Li2Cu2TiS4 [I-42m]; GGA-PBEsol; B0 46 GPa